Formula & Symmetry & System & Method & Remark & Result \\
\hline
NaCl-type AlN with 4.17% Ga and 4.17% Y substitution on the cation sublattice & - & stress-free, one quasi-random Al44Ga2Y2N48 cell & DFT-LDA & the same calculation in r2SCAN+rVV10 missed its lab check & total energy difference with respect to the wurtzite phase 249.6 meV per formula unit \\
GaMe3 adsorbed on AlN(0001), with three F for every four top Al atoms & - & coverage 1.00 per nm², intact & r²SCAN+rVV10 & not checked against measurements; the slab has an unscreened polarization field; at best metastable, as a reacted form is lower in r2SCAN+rVV10; a bond of the surface opens & adsorption energy, defined as E(adsorbate/surface) − E(surface) − E(free adsorbate) -2.43 eV \\
otherwise H-terminated Si(001)-(2×1) & - & reaction F* + H* → HF(g) (recombinative desorption) at facing atoms of two dimer rows (Si-F and Si-H), 2.36 nm² cell & RPBE//r²SCAN+rVV10 & r2SCAN+rVV10 missed its lab check on barriers & activation energy 3.05 eV; reverse activation barrier E$_{a}$,r with respect to the adsorbed products 0.05 eV; overall barrier height including desorption, max(E$_{j}$ − E$_{i}$) over all states i and later states j 3.05 eV \\
bixbyite In$_{2}$O$_{3}$ & Ia$\bar{3}$ & Zn$_\text{In}$–Zn$_\text{In}$ center, charge -1, spin 1/2, on the In site with 6 O at a mean 2.18 Å and the In site with 6 O at a mean 2.19 Å, about C1 symmetry, nucleus: In with 6 O at 2.15 to 2.26 Å, 4.06 Å from the atom with the most spin & PBEsol on HSE06 geometries & this charge is never the stable one; the isotropic part lacks core polarization & isotropic part of the ¹¹⁵In hyperfine interaction -44.5 MHz; axial component of the ¹¹⁵In hyperfine tensor, (A∥ − a$_{iso}$)/2 0.62 MHz \\
amorphous In-Ga oxide (In:Ga = 1:2) & - & random atom, defect-free & LAK ΔSCF on r²SCAN geometries & not checked against measurements; a learned potential made the glass & ΔE$_{B}$(Ga 2p) relative to the Ga average in the defect-free film (mean of 16 sites) -0.12 eV; Ga 2p binding energy minus its mean over Ga atoms in the defect-free film, lowest of 16 sites -0.53 eV; Ga 2p core-level binding energy shift relative to the Ga average in the defect-free film (maximum over 16 sites) 0.33 eV; intersite spread in the chemical shift of the Ga 2p photoelectron binding energy (1σ, 16 sites) 0.25 eV; ΔE$_{B}$(Ga 2p) relative to the Ga average in the defect-free film (mean of the 7 sites coordinated to 4 O) -0.17 eV; ΔE$_{B}$(Ga 2p) relative to the Ga average in the defect-free film (mean of the 8 sites coordinated to 5 O) -0.08 eV \\
P6₃mc phase of AlN with 1.39% of its aluminum atoms replaced by silicon (6.7×10²⁰ cm⁻³) & - & periodic array of neutral dopants, at the undoped r2SCAN lattice, site symmetry m, no spin-orbit coupling & LAK on r²SCAN geometries & not checked against measurements; another form is close in energy, and other methods may prefer it & doping-induced valence band edge shift (aligned at the host cores) -0.010 eV; spectral weight retained by the valence band edge 98 %; Si contribution to the valence band maximum 0.1 %; energy of the minority-spin valence band edge relative to the majority-spin edge 0.004 eV; change in CBM energy due to doping, with the host atom cores as reference -0.003 eV; CBM spectral weight 89 % \\
reaction NiCp(NO)* → Ni(Cp)* + NO* on Ni/Si-terminated NiSi(111) precovered with 1.9 (Cp) per nm² & - & 1.54 nm² cell & rev-vdW-DF2 & this method missed its lab check on clean surfaces' barriers; the clean surface's cell may differ in width & coverage-induced shift of the transition-state energy from its clean-surface value, both relative to the gas phase 0.33 eV \\
fluorinated ($\bar{1}$11) surface of monoclinic HfO$_{2}$ with 18.3 fluorine atoms per square nanometer & - & one impact of a neutral 25 eV Cl atom, incident along the normal, on a line that passes 1.14 Å from F 1.0 Å above the top and 1.30 Å from Hf 0.5 Å below the top, slab at 0 K & RPBE on r²SCAN geometries & not checked against measurements; one trajectory, not a mean; too near zero to tell its sign & ΔE from the pre-impact slab and free projectile to the relaxed slab and everything that left it, at rest -0.20 eV \\
gaseous BH2(OH) & - & name: hydroxyborane & G0W0@ωB97X-D3(BJ)//ωB97X-D3(BJ) & not checked against measurements & E$_{B}$ of occupied level 6 (numbered from the HOMO, degenerate levels grouped) 32.7 eV \\
two-layer WSSe stack with atomic planes S, W, Se, Se, W, S from bottom to top, under interlayer sliding from AbA BcB into AbA CaC stacking & - & under a vertical pressure of 2 GPa, sites lettered from the bottom, anions in capitals & HSE06-D3(BJ) on r²SCAN+rVV10 geometries & not checked against measurements & change in the vacuum-to-vacuum electric potential difference, top minus bottom 111.3 mV; switchable out-of-plane polarization P_2D (half the absolute change in dipole per area) 0.493 pC/m \\
α-cristobalite SiO$_{2}$(101) slab bearing 4.9 single silanols (≡Si-OH) per square nanometer of surface & - & band of the bend of OH bonded to Si (mixed with the Si-O stretch of OH bonded to Si; motion of the slab's own bonds; the 2nd highest in wavenumber of 3 such; one mode per cell) at the reacting site after the step Ta-O-H* + HfCl4 → Ta-O-HfCl3* + HCl (earlier: TaCl5 binds at O-H and loses Cl as HCl, then H2O replaces the grafted group's Cl with OH, releasing HCl (four times)), 1.6 nm² cell & DFT (PBEsol) & not checked against measurements; the product may have lower forms & integrated IR absorption intensity per cell, polarised along the surface normal 2.8 km/mol \\
3C-SiC & - & Ag$_\text{Si}$, 3C polytype, charge 0, spin 3/2, about Td symmetry, nucleus: C with 3 Si at 1.85 Å and 1 Ag at 2.14 Å, 2.14 Å from the atom with the most spin, mean of 4 alike & r²SCAN on HSE06 geometries & in a test radical the isotropic part was over 25% off the all-electron value & carbon-13 contact hyperfine coupling 22.9 MHz; b(¹³C) (where A∥ = a + 2b) 12.9 MHz \\
rutile GeO$_{2}$ & P4$_{2}$/mnm & Tc$_\text{Ge}$, net spin 3 μB at charge 0 and 2 μB at charge -1 & DD-r²SCAN & such values missed their lab check & PL FWHM (0 K, hole capture, initial charge -1) 0.57 eV \\
Ag in place of one Si atom 2.6 Å below the Si/Ti-terminated Ti5Si3(0001) surface & - & - & BEEF-vdW on rescaled rev-vdW-DF2 geometries & the same calculation in rev-vdW-DF2 missed its lab check on pure metals & substitution energy E$_{sub}$ (Ag on the Si site, elemental solid reference states) 2.89 eV; segregation energy ΔE$_{seg}$ referenced to a like site 5.1 Å beneath the surface (negative values favour this site) -0.18 eV \\
amorphous In-Zn oxide (In:Zn = 1:1) & - & Zn atom (bonded to 3 O; to 4 O without the defect; 2.45 Å from the defect) at interstitial H (charge +1; as a hydroxyl; nearest metals Zn at 2.5 Å, In at 2.6 Å, In at 2.6 Å, In at 2.7 Å and In at 3.1 Å) & HSE06 on r²SCAN geometries & such values missed their lab check; a learned potential made the glass; includes a lasting rearrangement of the glass & ⁶⁷Zn C_Q 58.1 MHz \\
gaseous La(OH)2 & - & name: dihydroxolanthanum & binary-encounter-Bethe (BEB) theory on G0W0 levels//ωB97X-D3(BJ) & not checked against measurements & maximum total ionisation cross section by electron impact 11.2 Å²; peak position of the electron-impact ionization cross section 67 eV \\